Computed values

the aqueous [Cu(C₂H₆O₇P₂)(H₂O)₃] complex (square pyramidal, doublet, ligand bound by 2 phosphoryl O, protonated at alcohol O and phosphoryl O ×2; ligand, in any protonation state: 1-hydroxyethane-1,1-diphosphonate) was studied in B3LYP-D4/C-PCM with no outer waters, where its shortest bond length from Cu to the ligand's phosphoryl O equals 1.948 Å, its longest bond length from Cu to the ligand's phosphoryl O equals 1.963 Å, its shortest Cu–OH2 bond length equals 2.021 angstrom and its max. copper–water bond length r(Cu–Ow) equals 2.304 angstrom.